In2GaAlSb4 (space group Pmm2), -1.5% uniaxial strain along [010]
functional: r2SCAN meta-GGA
total energy per atom referenced to zero strain: 1.705 meV per atom
σ_uniaxial (tensile > 0): -1.141 GPa

Cr2 N3 Zr1 (space group Immm, #71)
functional: SevenNet-l3i5 (machine-learned potential)
ΔHf: -0.77 eV per atom